First-principles data

HZO [Pc, No. 7], hafnium–oxygen divacancy (V_Hf–V_O), polar orthorhombic phase, Hf and Zr in alternate (001) planes, charge -3, spin 1/2, on the O site with 2 Hf and 1 Zr at a mean 2.11 Å, about C1 symmetry by DD-PBE0 on HSE06 geometries -> net spin on all the Hf atoms 0.21 electrons, net spin on all the O atoms 0.34 electrons, net spin on all the Zr atoms 0.44 electrons
monoclinic hafnium oxide [P2_1/c, No. 14], manganese replacing hafnium (Mn_Hf), charge +2, spin 5/2, about C1 symmetry by PBEsol on HSE06 geometries -> net spin on all the Hf atoms -0.03 electrons, net spin on all the Mn atoms 2.72 electrons, net spin on all the O atoms 2.31 electrons